{"formula": "orthorhombic ZnBaTe2O7", "sg": "Ama2", "xc": "r2SCAN meta-GGA", "electronic contribution to the dielectric constant from r2SCAN": 3.98}
{"formula": "trigonal CdHgCs2Br6", "sg": "P-3m1", "xc": "r2SCAN meta-GGA", "electronic contribution to the dielectric constant from r2SCAN": 3.52}
{"formula": "tetragonal zinc carbodiimide (ZnCN2)", "sg": "I-42d", "xc": "r2SCAN meta-GGA", "electronic contribution to the dielectric constant from r2SCAN": 3.51}
{"formula": "orthorhombic calcium tantalum oxynitride (CaTaO2N)", "sg": "Cmc2_1", "xc": "r2SCAN meta-GGA", "electronic contribution to the dielectric constant from r2SCAN": 5.69}
{"formula": "LuCuS2", "sg": "Pnma", "xc": "r2SCAN meta-GGA", "electronic contribution to the dielectric constant from r2SCAN": 7.27}
{"formula": "orthorhombic NbAuK2O4", "sg": "Amm2", "xc": "r2SCAN meta-GGA", "electronic contribution to the dielectric constant from r2SCAN": 4.85}
{"formula": "rhombohedral Pd2TlSe3", "sg": "R-3m", "xc": "r2SCAN meta-GGA", "electronic contribution to the dielectric constant from r2SCAN": 17.08}
{"formula": "orthorhombic GeNF", "sg": "Pca2_1", "xc": "r2SCAN meta-GGA", "electronic contribution to the dielectric constant from r2SCAN": 3.37}